First-principles data

| Compound | Case | Theory | Remark | Harmonic vibrational frequency [cm⁻¹] | Anharmonic frequency (Morse estimate) [cm⁻¹] | Harmonic band position after H → D exchange [cm⁻¹] |
|---|---|---|---|---|---|---|
| clean Si(001)-2×1 | band of the Si-H stretch of SiH bonded to three Si (one mode per cell) at the reacting site after the step GeH4(g) → GeH3* + H* (at neighbouring atoms of two dimers in one row (bare Si and bare Ge)), 2.4 nm² cell | r²SCAN+rVV10 | the product may have lower forms | 2147 | 2065 | 1543 |